Calculated properties

8H-SiC (P6_3mc, #186)
functional: r2SCAN+SOC
remark: doubtful: it includes the strain energy of another functional's geometry
formation energy from the elements: -0.36 eV/atom
experiment: SiC (phase not stated): formation enthalpy = -0.338 eV/atom (298 K, marked uncertain)

B2 N1 P1 (Amm2, #38)
functional: GFN1-xTB (tight binding)
remark: without LO-TO splitting
highest Γ-point phonon frequency: 1358 cm^-1